* Pt(111) (clean surface), ordered monolayer of the thiol C12H10S (R-SH → RS* + ½ H2, R = biphenyl-4-yl), 4.28 molecules per square nanometre, with 2 in the computational cell: r2SCAN+rVV10 on rev-vdW-DF2 geometries (remark: not checked against measurements) energy of reaction per attached molecule starting from the unfunctionalised substrate and the gas (negative if downhill) -2.22 eV, substrate work function before coating 5.84 eV
* a 5-layer stack of H-MoTe2 in AbA BcB AbA BcB AbA stacking, sites lettered from the bottom, anions in capitals: optB86b-vdW (remark: not checked against measurements) van der Waals gap between the facing atomic planes of layers 1 and 2 from the bottom 3.446 Å, van der Waals gap between the facing atomic planes of layers 2 and 3 from the bottom 3.451 Å, van der Waals gap between the facing atomic planes of layers 3 and 4 from the bottom 3.451 Å, van der Waals gap between the facing atomic planes of layers 4 and 5 from the bottom 3.446 Å
* Cu(111) with a single adatom, reaction Cu(hfac)2* → Cu(hfac)2(g) at the added Cu atom (originally bonded to 3 Cu), 1.37 nm² slab cell: rev-vdW-DF2//r2SCAN+rVV10 (remark: not checked against measurements; a state may be metastable; crowded by its periodic images) etch product desorption energy 1.61 eV
* pseudomorphic Ag on a WSe$_2$ monolayer: r2SCAN+rVV10 (remark: this method missed its lab check on wetting) energy change per atom on transferring metal from its unstrained bulk to monolayer 1 (negative when it wets) 1.18 eV, layer-resolved formation energy per atom, ML 2, relative to unstrained bulk metal 0.23 eV, layer-resolved formation energy per atom, ML 3, relative to unstrained bulk metal 0.07 eV, energy per unit area to cover the bare substrate with one monolayer taken from the bulk metal 2.01 J m-2, −E$_{ads}$ per atom for the first monolayer, relative to free atoms (positive = bound) 1.99 eV